Relaxed structures from a DFT study of the etch step Br2(g) → Br (on 1 In and 1 Zn) + Br (on 1 O) (Br2 breaking its Br-Br bond) on bare amorphous InGaZnO4

They can include metastable forms, forms that only their symmetry keeps from distorting, and reference structures, such as a clean host or a free molecule. Many lattices were held, and may come from another functional. Learned potentials proposed many of the starting structures, and made any amorphous part.

A slab (2 Br, 12 Ga, 6 H, 12 In, 51 O and 12 Zn atoms), relaxed in r2SCAN+rVV10 with the first 49 atoms held:
95
Lattice="10.829 0 0 0.3179 10.7511 0 0 0 25" pbc="T T F"
H 6.159 1.301 6.038
H 9.985 6.903 6
O 6.706 1.677 6.732
H 1.831 8.44 6.737
O 10.09 6.826 6.95
O 8.868 9.608 7.05
H 6.772 5.285 7.134
O 2.513 8.651 7.381
H 3.297 10.146 7.561
Zn 3.717 7.121 7.902
Zn 6.086 3.032 8.03
O 6.423 4.947 7.963
O 2.601 5.678 8.016
In 7.698 0.346 8.124
Zn 0.766 6.134 8.088
Ga 9.493 8.29 8.071
O 3.888 10.652 8.162
O 5.386 7.717 8.442
O 4.489 2.702 9.114
O 0.259 7.92 9.051
O 1.716 3.176 9.243
Zn 1.709 9.127 9.236
Ga 4.83 9.322 9.173
O 7.258 2.042 9.269
In 2.622 1.39 9.402
H 9.552 5.044 9.396
O 10.501 5.272 9.447
O 6.345 10.305 9.376
O 8.415 7.617 9.45
In 3.377 4.463 9.578
In 6.727 6.307 9.645
O 9.246 10.389 9.787
O 0.994 0.127 9.881
O 3.435 8.629 10.243
In 5.629 1.426 10.6
O 8.09 4.944 10.619
O 4.987 5.459 10.582
Ga 10.218 0.599 10.681
O 9.913 2.411 10.734
Zn 8.079 2.971 10.749
In 10.23 7.105 10.838
In 7.68 9.351 10.783
In 0.573 3.853 10.89
O 3.678 0.929 11.12
O 2.184 5.177 11.183
Zn 4.381 7.154 11.381
O 6.287 7.765 11.385
O 6.467 2.804 11.964
Zn 2.419 8.977 11.968
O 6.54 0.058 12.021
O 0.607 8.423 11.959
O 10.446 5.526 12.213
O 8.817 8.27 12.192
Zn 5.709 4.558 12.278
Ga 8.694 5.011 12.426
O 9.941 0.268 12.501
O 1.492 2.48 12.471
Ga 2.927 1.267 12.797
O 3.246 7.327 12.937
Ga 7.111 7.531 13.147
Ga 10.202 9.226 13.097
In 2.385 5.421 13.211
O 7.144 5.666 13.175
O 9.016 3.413 13.292
O 2.851 10.274 13.277
In 10.596 1.954 13.615
O 4.268 4.592 13.598
In 6.404 1.127 13.727
O 4.335 1.701 13.948
O 5.779 8.419 14.268
Zn 3.88 8.398 14.481
O 8.356 7.827 14.589
O 1.245 4.646 14.811
O 10.687 9.626 14.819
Ga 4.74 3.329 14.852
O 6.545 2.888 14.959
Ga 8.286 3.383 15.027
Zn 1.843 10.308 14.957
O 1.29 1.421 15.052
O 7.541 10.652 15.282
O 9.402 1.971 15.405
Ga 7.051 8.91 15.56
O 2.498 8.692 15.746
O 8.885 4.961 15.818
Zn 9.104 0.122 15.851
In 2.035 2.978 16.042
Ga 10.75 5.169 15.964
Ga 8.584 6.846 16.165
Zn 0.686 8.413 16.293
O 3.898 3.465 16.44
O 10.445 6.864 16.53
O 7.334 7.838 17.023
O 0.603 3.983 17.294
Br 10.47 10.042 17.89
Br 10.331 3.219 18.545
